DFT results

Cd2SSe (space group R3m) (R3m order with 38% unlike pairs) was studied in SevenNet-l3i5 (machine-learned potential), where its E<sub>rel</sub> (reference: R3m ordering, 25% unlike pairs) equals -0.155 meV/atom.
Within GGA-PBE, Ga2PAs (space group R3m) (R3m order with 38% unlike pairs) is found to have an E<sub>rel</sub> (reference: R3m ordering, 25% unlike pairs) of 0.064 meV/atom.